Computed values

Formula  Space group  System  Method  Remark  Result
Nb4W3C3N4  P3m1  -  AM05  -  N(E) within ~0.4 eV of E_F 0.193 states/eV per atom
TiPt8  I4/mmm  -  HSE06  -  N(E) within ~0.4 eV of E_F 0.675 states/eV per atom
CoAl6Si2  P-62m  -  HSE06  -  N(E) within ~0.4 eV of E_F 0.182 states/eV per atom; G_H 77.39 GPa; VRH Young's modulus 187.6 GPa; second-order elastic constant C11 234.0 GPa; second-order elastic constant C12 70.18 GPa; second-order elastic constant C13 43.68 GPa
L12 Fe3Ga  -  vanadium substitutional on Fe, 1 of 24 replaced  GAM  doubtful  N(E) within ~0.4 eV of E_F 0.645 states/eV per atom; DOS spin polarization near E_F -38.42 %; total spin magnetic moment of the cell 54.47 μ_B; largest local spin magnetic moment μ_spin 2.577 μ_B
Na2MoF6  P-31m  -  LDA  -  N(E) within ~0.4 eV of E_F 0.462 states/eV per atom; DOS spin polarization near E_F 99.92 %; largest local spin magnetic moment μ_spin 1.611 μ_B
LaAu6  C2/c  neutral v(Au) defect (site 1 of 3), supercell of 28 atoms  r2SCAN  -  N(E) within ~0.4 eV of E_F 0.360 states/eV per atom
L12 ScGa3  -  Cd(Ga) defect, 1 of 24 replaced  HSE06  -  N(E) within ~0.4 eV of E_F 0.289 states/eV per atom
anti-ThCr2Si2-type La2BiO2  -  Fe(Bi) defect, x_Fe = 20%  HSE06  -  N(E) within ~0.4 eV of E_F 0.133 states/eV per atom; DOS spin polarization near E_F -1.41 %; total spin magnetic moment of the cell 2.186 μ_B; largest local spin magnetic moment μ_spin 3.332 μ_B
Rh2AgSe4  I41/amd  neutral Rh interstitial, 28-atom cell  PBEsol  -  N(E) within ~0.4 eV of E_F 0.372 states/eV per atom
LaYNi4Ga2  P-6m2  Cu substituting for Ni (next to 3 Ga, 1 La, 3 Ni and 3 Y), 1 in 16  r2SCAN  -  N(E) within ~0.4 eV of E_F 0.607 states/eV per atom
Pt5SnSb  P4/mmm  In substituting for Sb, 1 in 4  WC  -  N(E) within ~0.4 eV of E_F 0.325 states/eV per atom
Ag2Nb3Se6Te  Amm2  -  BEEF-vdW  -  N(E) within ~0.4 eV of E_F 0.422 states/eV per atom